| formula | space group | functional | result | measured |
|---|---|---|---|---|
| AlPO4 | C2 | r²SCAN | pressure derivative of the band gap 93.2 meV/GPa; calculated volume deformation potential of the band gap aV -0.99 eV; calculated rate of change of the minimum vertical gap with the natural logarithm of volume -0.91 eV; bulk modulus (K) 10.6 GPa | AlPO4 (berlinite, P3121): bulk modulus 36 GPa (single crystal, isothermal, K' assumed 4, diamond anvil cell XRD) |
| SrRu4Sn6 | I-42m | r²SCAN | reflectance (λ = 450 nm) 50 %; reflectance (λ = 550 nm) 45 %; reflectance (λ = 633 nm) 43 %; reflectance (λ = 650 nm) 42 % | - |
| Ra2PdO4 | I4/mmm | r²SCAN | interband part of Im ε(ω) at a photon energy of 3 eV 2.3; interband part of Im ε(ω) at a photon energy of 5 eV 1.6 | - |
| VRh4Zn3 | Pmmm | r²SCAN | ⟨V_Bader⟩(V) 8.9 Å3; ⟨V_Bader⟩(Rh) 16.5 Å3; ⟨V_Bader⟩(Zn) 10.7 Å3 | - |
| (NH4)2Ni(H2P2O7)2·2H2O | P-1 | r2SCAN+U+rVV10 | absolute value of eQV_zz/h at the nickel nucleus 11.2 MHz; highest nuclear quadrupole resonance frequency of nickel 6.28 MHz | - |
| Zr3NiRhPdAl3 | P-6 | r²SCAN | ρλ along the worst axis 111 ×10⁻¹⁶ Ω m² | - |
| Ca2PuO6 | Pnnm | r²SCAN | energy above the ground-state hull 145 meV atom⁻¹; energy of cohesion 5.33 eV atom⁻¹; mass density 4.78 g/cm3; formation energy with SOC -2.702 eV atom⁻¹ | - |
| PbY2I2 | P-3m1 | r2SCAN+rVV10 | energy above the ground-state hull 0.0 meV atom⁻¹; energy of cohesion 4.20 eV atom⁻¹; mass density 5.96 g/cm3; formation energy with SOC -1.264 eV atom⁻¹ | - |
| LaPd2Ga3 | P6/mmm | r²SCAN | unscreened plasma energy of the conduction electrons 5.74 eV; smallest eigenvalue of the unscreened plasma frequency tensor 5.02 eV; energy of the lowest-lying plasmon 13.71 eV; plasmonic quality factor −ε1/ε2 at 633 nm 0.58; total solar absorptance of an opaque surface 38 %; visible light transmittance of a 10 nm film 35 % | - |
| CrMoO4Cl | C2/m | r2SCAN+U | mean-field critical temperature 39 K; Curie–Weiss θ 6.5 K; magnon energy bandwidth 12 meV; spin-wave velocity along the fastest direction 2.7 km s⁻¹; spin-wave velocity along the slowest direction 0.06 km s⁻¹ | - |
| La2InAl3 | Fmmm | r²SCAN | indium 5p occupation number per atom 2.3; mean energy of the filled indium 5p states measured from the Fermi level -1.95 eV; aluminum 3p occupation number per atom 2.2; mean energy of the filled aluminum 3p states measured from the Fermi level -1.97 eV | - |
| Sc3MnFe8 | R3m | r²SCAN | m(Mn) 3.79 μB | - |
| MgNi2In | P4/mmm | r²SCAN | Mg-site Vzz -0.54 ×10²¹ V/m²; EFG asymmetry (Mg) 0.00; absolute value of eQV_zz/h at the magnesium nucleus 2.61 MHz; highest nuclear quadrupole resonance frequency of magnesium 0.783 MHz; Ni-site Vzz 0.45 ×10²¹ V/m²; EFG asymmetry (Ni) 0.79 | - |
| CaMn2O(PO4)2 | Pnma | r2SCAN+U | calculated smallest direct band-gap energy Eg,dir 1.00 eV | - |
| MnSb3(PO4)6 | P1 | r2SCAN+U | electron effective mass along the c axis 10 m_0; electron effective mass along [100] 39 m_0 | - |
| Pb2CdNpO6 | P21/c | r2SCAN+U | ⟨V_Bader⟩(Pb) 21.3 Å3; ⟨V_Bader⟩(Cd) 14.4 Å3; ⟨V_Bader⟩(Np) 13.8 Å3; ⟨V_Bader⟩(O) 13.7 Å3 | - |